EtSH adsorbed on bare Si0.5Ge0.5(100), with buckled dimers (p(2×2)), coverage 0.82 per nm², intact; RPBE-D3//r2SCAN+rVV10 (remark: the same calculation in r2SCAN+rVV10 missed its lab check; one random arrangement of the alloy); adsorption energy (negative if bound): -1.10 eV
gas-phase reaction HfCl4(NHMe2) → HfCl4 + HNMe2; a collision-limit estimate on ωB97M-V//PBE0-D3(BJ) (remark: not checked against measurements); log10 of an upper bound on the high-pressure rate constant in s⁻¹ (200 °C): 6.2; log10 of an upper bound on the high-pressure rate constant in s⁻¹ (300 °C): 8.2; log10 of an upper bound on the high-pressure rate constant in s⁻¹ (400 °C): 9.7